Simulation summary

α-cristobalite SiO2(101) with 4.9 single silanols per nm², band of the antisymmetric In-C stretch of CH3 bonded to In (one mode per cell) at the reacting site after the step O-H* + InMe3 → O-InMe2* + CH4, 1.6 nm² cell
functional: rev-vdW-DF2
remark: the product may have lower forms
mean length of the stretching bonds: 2.149 Å

Si(100)-(2×1), with one OH and one H on each dimer, and every OH on the same side of the row, band of the symmetric C-H stretch of CH2 bonded to C and N (the lower in wavenumber of 2 such; one mode per cell) at the reacting site after the step O-H* + Hf(NEtMe)4 → O-Hf(NEtMe)3* + HNEtMe, 1.2 nm² cell
functional: rev-vdW-DF2
remark: the product may have lower forms
mean length of the stretching bonds: 1.113 Å